With LAK on r2SCAN geometries, we obtain for a Zn atom (neighbours O at 1.83, 1.88 and 1.99 Å; nearest metal Zn at 2.88 Å; 2.19 Å from the defect) at an O vacancy (charge +2; the missing O was bonded to 2 In and 1 Zn; nearest metals In at 2.1 Å, Zn at 2.2 Å, In at 2.3 Å, Zn at 2.6 Å and Zn at 3.2 Å) in amorphous In-Zn oxide (In:Zn = 1:2) (remark: such values missed their lab check; a learned potential made the glass) an electric quadrupole interaction constant C_Q(⁶⁷Zn) of 51.0 MHz and an asymmetry η$_{Q}$ of the quadrupole coupling tensor of 0.62.

Calculations on a Zn atom (bonded to 3 O; to 4 O without the defect; 2.61 Å from the defect) at an O vacancy holding one H (charge +1; as H on metal; the missing O was bonded to 2 Ga and 1 Zn; nearest metals Ga at 1.9 Å, Ga at 2.0 Å, Zn at 2.6 Å, Zn at 3.0 Å and Zn at 3.4 Å) in amorphous ternary oxide containing gallium and zinc in a mole ratio of 1 to 5 with r2SCAN (remark: such values missed their lab check; a learned potential made the glass) yield an electric quadrupole interaction constant C_Q(⁶⁷Zn) of 48.3 MHz and an asymmetry η$_{Q}$ of the quadrupole coupling tensor of 0.51.

With LAK on r2SCAN geometries, we obtain for a Zn atom (bonded to 5 O at 1.98 to 2.40 Å) in amorphous In-Zn oxide (In:Zn = 2:1) (defect-free, quenched sample 4) (remark: such values missed their lab check; a learned potential made the glass) an electric quadrupole interaction constant C_Q(⁶⁷Zn) of -17.1 MHz.

With HSE06 on r2SCAN geometries, we obtain for a Zn atom (neighbours O at 1.97, 1.99 and 2.05 Å; H at 1.64 Å; nearest metal Zn at 2.83 Å; 1.64 Å from the defect) at interstitial H (charge -1; as H on metal; nearest metals Zn at 1.6 Å, In at 2.0 Å, In at 3.3 Å, In at 3.3 Å and Zn at 3.4 Å) in amorphous In-Ga-Zn-O (In:Ga:Zn = 5:1:6) (remark: such values missed their lab check; a learned potential made the glass; usually not the lowest form at this charge) an electric quadrupole interaction constant C_Q(⁶⁷Zn) of -16.6 MHz and an asymmetry η$_{Q}$ of the quadrupole coupling tensor of 0.84.

With HSE06 on r2SCAN geometries, we obtain for a Zn atom (bonded to 4 O; 3.63 Å from the defect) at an O vacancy (charge +2; the missing O was bonded to 1 Ga and 2 Zn; nearest metals Zn at 2.3 Å, Zn at 2.6 Å, Ga at 2.9 Å, Zn at 3.1 Å and Zn at 3.1 Å) in amorphous Ga-Zn oxide (Ga:Zn = 1:2) (remark: such values missed their lab check; a learned potential made the glass; the sign means little, as η is near 1) an electric quadrupole interaction constant C_Q(⁶⁷Zn) of -28.5 MHz.

Calculations on a Zn atom (with a share of the trapped electrons; neighbours O at 1.93, 1.94 and 2.15 Å; nearest metal In at 2.64 Å; 1.76 Å from the defect) at an O vacancy with one H 3.6 Å away (charge -1; as H on metal; the missing O was bonded to 2 In, 1 Ga and 1 Zn; the metals nearest to the vacant site are Zn at 1.8 Å, In at 1.8 Å, Zn at 2.5 Å, In at 2.7 Å and In at 3.5 Å) in amorphous In-Ga-Zn-O (In:Ga:Zn = 4:1:1) with LAK on r2SCAN geometries (remark: such values missed their lab check; a learned potential made the glass; it may ionize in a larger cell; metals trap two of the electrons, and in HSE06 such forms are almost never as stable as charge +1) yield an electric quadrupole interaction constant C_Q(⁶⁷Zn) of 24.5 MHz and an asymmetry η$_{Q}$ of the quadrupole coupling tensor of 0.33.

Calculations on a Zn atom (neighbours O at 1.93, 1.95, 2.11 and 2.16 Å; nearest metal Ga at 2.98 Å; 3.5 Å from the defect) at an O vacancy (charge +2; the missing O was bonded to 1 In and 2 Ga; nearest metals Ga at 2.0 Å, In at 2.1 Å, In at 2.8 Å, Ga at 3.0 Å and Ga at 3.1 Å) in a-InGaZnO$_{4}$ (cooling rate 270 K/ps) with r2SCAN (remark: such values missed their lab check; a learned potential made the glass; the sign means little, as η is near 1) yield an electric quadrupole interaction constant C_Q(⁶⁷Zn) of -18.3 MHz and an asymmetry η$_{Q}$ of the quadrupole coupling tensor of 0.89.

With r2SCAN, we obtain for a Zn atom (bonded to 4 O; 3.18 Å from the defect) at interstitial H (charge +1; as a hydroxyl; nearest metals Zn at 2.3 Å, Zn at 2.5 Å, In at 2.6 Å, In at 2.9 Å and Zn at 2.9 Å) in amorphous ternary oxide containing indium and zinc in a mole ratio of 1 to 3 (remark: such values missed their lab check; a learned potential made the glass; includes a lasting rearrangement of the glass) an electric quadrupole interaction constant C_Q(⁶⁷Zn) of -9.9 MHz and an asymmetry η$_{Q}$ of the quadrupole coupling tensor of 0.66.

Calculations on a Zn atom (bonded to 5 O; 3.93 Å from the defect) at an O vacancy (charge +2; the missing O was bonded to 3 In and 1 Zn; nearest metals In at 2.2 Å, In at 2.4 Å, In at 2.4 Å, Zn at 2.9 Å and Ga at 3.5 Å) in amorphous In-Ga-Zn oxide (In:Ga:Zn = 2:1:1) with r2SCAN (remark: such values missed their lab check; a learned potential made the glass; includes a lasting rearrangement of the glass) yield an electric quadrupole interaction constant C_Q(⁶⁷Zn) of -16.6 MHz and an asymmetry η$_{Q}$ of the quadrupole coupling tensor of 0.88.

Calculations on a Zn atom (bonded to 4 O; 3.16 Å from the defect) at interstitial H (charge +1; as a hydroxyl; nearest metals Zn at 2.2 Å, Zn at 2.4 Å, Zn at 2.4 Å, Zn at 2.7 Å and In at 2.7 Å) in amorphous ternary oxide containing indium and zinc in a mole ratio of 1 to 5 with LAK on r2SCAN geometries (remark: such values missed their lab check; a learned potential made the glass; includes a lasting rearrangement of the glass) yield an electric quadrupole interaction constant C_Q(⁶⁷Zn) of 35.1 MHz.

Calculations on a Zn atom (neighbours O at 1.95, 2.02 and 2.02 Å; H at 1.60 Å; nearest metal Zn at 2.77 Å; 1.6 Å from the defect) at an O vacancy holding one H (charge +1; as H on metal; the missing O was bonded to 1 In and 2 Zn; nearest metals Zn at 1.8 Å, Zn at 1.9 Å, In at 2.4 Å, In at 3.4 Å and Zn at 3.5 Å) in amorphous In-Zn oxide (In:Zn = 1:1) with HSE06 on r2SCAN geometries (remark: such values missed their lab check; a learned potential made the glass) yield an electric quadrupole interaction constant C_Q(⁶⁷Zn) of -18.2 MHz and an asymmetry η$_{Q}$ of the quadrupole coupling tensor of 0.14.

Calculations on a Zn atom (bonded to 4 O; 3.07 Å from the defect) at interstitial H (charge -1; as H on metal; nearest metals Ga at 1.6 Å, Zn at 2.0 Å, Ga at 3.1 Å, Zn at 3.1 Å and Zn at 3.2 Å) in amorphous ternary oxide containing gallium and zinc in a mole ratio of 5 to 1 with HSE06 on r2SCAN geometries (remark: such values missed their lab check; a learned potential made the glass; usually not the lowest form at this charge; includes a lasting rearrangement of the glass) yield an electric quadrupole interaction constant C_Q(⁶⁷Zn) of 24.5 MHz.

Calculations on a Zn atom (bonded to 4 O; 3.92 Å from the defect) at an O vacancy holding two H (charge +2; as one H on metal and a hydroxyl; the missing O was bonded to 2 Ga and 1 Zn; nearest metals Ga at 1.8 Å, Ga at 1.9 Å, Zn at 2.6 Å, Zn at 3.2 Å and Ga at 3.4 Å) in amorphous In-Ga-Zn-O (In:Ga:Zn = 1:3:6) with r2SCAN (remark: such values missed their lab check; a learned potential made the glass; the sign means little, as η is near 1) yield an electric quadrupole interaction constant C_Q(⁶⁷Zn) of 11.8 MHz and an asymmetry η$_{Q}$ of the quadrupole coupling tensor of 0.93.

With r2SCAN, we obtain for a Zn atom (bonded to 4 O; 3.59 Å from the defect) at an O vacancy holding one H (charge -1; as H on metal; the missing O was bonded to 2 Ga and 1 Zn; nearest metals Zn at 1.7 Å, Ga at 1.7 Å, Ga at 2.1 Å, Zn at 3.4 Å and Ga at 3.5 Å) in amorphous ternary oxide containing gallium and zinc in a mole ratio of 1 to 1 (remark: such values missed their lab check; a learned potential made the glass; metals trap two of the electrons) an electric quadrupole interaction constant C_Q(⁶⁷Zn) of 33.5 MHz and an asymmetry η$_{Q}$ of the quadrupole coupling tensor of 0.76.

With LAK on r2SCAN geometries, we obtain for a Zn atom (neighbours O at 1.93, 1.93, 1.95 and 2.07 Å; nearest metal Zn at 2.71 Å; 2.78 Å from the defect) at interstitial H (charge +1; as a hydroxyl; nearest metals In at 2.7 Å, In at 2.8 Å, Zn at 2.8 Å, Zn at 2.8 Å and Ga at 3.1 Å) in amorphous In-Ga-Zn-O (In:Ga:Zn = 2:1:3) (remark: such values missed their lab check; a learned potential made the glass; includes a lasting rearrangement of the glass; the sign means little, as η is near 1) an electric quadrupole interaction constant C_Q(⁶⁷Zn) of -11.2 MHz and an asymmetry η$_{Q}$ of the quadrupole coupling tensor of 0.90.

With r2SCAN, we obtain for a Zn atom (neighbours O at 1.95, 2.00 and 2.00 Å; H at 1.68 Å; nearest metal In at 3.03 Å; 1.68 Å from the defect) at an O vacancy holding two H (charge 0; as two H on metals; the missing O was bonded to 2 In and 2 Zn; nearest metals Zn at 1.8 Å, In at 2.2 Å, In at 2.4 Å, Zn at 2.6 Å and Ga at 3.3 Å) in amorphous In-Ga-Zn-O (In:Ga:Zn = 1:1:2) (remark: such values missed their lab check; a learned potential made the glass) an electric quadrupole interaction constant C_Q(⁶⁷Zn) of 20.4 MHz and an asymmetry η$_{Q}$ of the quadrupole coupling tensor of 0.56.

With r2SCAN, we obtain for a Zn atom (bonded to 4 O; 3.71 Å from the defect) at an O vacancy with one H 4.0 Å away (charge -1; as H on metal; the missing O was bonded to 2 In and 2 Zn; the metals nearest to the vacant site are In at 1.3 Å, In at 1.7 Å, In at 2.8 Å, Zn at 3.8 Å and Ga at 3.8 Å) in amorphous In-Ga-Zn-O (In:Ga:Zn = 3:1:2) (remark: such values missed their lab check; a learned potential made the glass; metals trap two of the electrons, and in HSE06 such forms are almost never as stable as charge +1) an electric quadrupole interaction constant C_Q(⁶⁷Zn) of -29.4 MHz and an asymmetry η$_{Q}$ of the quadrupole coupling tensor of 0.79.

Calculations on a Zn atom (bonded to 4 O; 2.38 Å from the defect) at interstitial H (charge +1; as a hydroxyl; nearest metals Zn at 2.4 Å, In at 2.7 Å, In at 2.8 Å, In at 3.0 Å and In at 3.5 Å) in amorphous In-Zn oxide (In:Zn = 5:1) with LAK on r2SCAN geometries (remark: such values missed their lab check; a learned potential made the glass; the sign means little, as η is near 1) yield an electric quadrupole interaction constant C_Q(⁶⁷Zn) of -16.4 MHz.

Calculations on a Zn atom (bonded to 5 O; to 4 O without the defect; 3.79 Å from the defect) at an O vacancy (charge 0; the missing O was bonded to 1 Ga and 3 Zn; nearest metals Zn at 1.2 Å, Ga at 1.9 Å, Zn at 2.3 Å, Zn at 2.6 Å and Zn at 3.6 Å) in amorphous In-Ga-Zn-O (In:Ga:Zn = 2:1:2) with HSE06 on r2SCAN geometries (remark: such values missed their lab check; a learned potential made the glass) yield an electric quadrupole interaction constant C_Q(⁶⁷Zn) of 20.7 MHz.

With HSE06 on r2SCAN geometries, we obtain for a Zn atom (with a share of the trapped electrons; neighbours O at 2.04, 2.07 and 2.11 Å; nearest metal Zn at 2.67 Å; 1.57 Å from the defect) at an O vacancy with one H 3.4 Å away (charge -1; as H on metal; the missing O was bonded to 1 Ga and 2 Zn; the metals nearest to the vacant site are Zn at 1.6 Å, Zn at 1.7 Å, Zn at 2.1 Å, Zn at 2.2 Å and Zn at 3.3 Å) in amorphous In-Ga-Zn-O (In:Ga:Zn = 1:1:4) (remark: such values missed their lab check; a learned potential made the glass; it may ionize in a larger cell; metals trap two of the electrons, and in HSE06 such forms are almost never as stable as charge +1; includes a lasting rearrangement of the glass) an electric quadrupole interaction constant C_Q(⁶⁷Zn) of -13.0 MHz and an asymmetry η$_{Q}$ of the quadrupole coupling tensor of 0.71.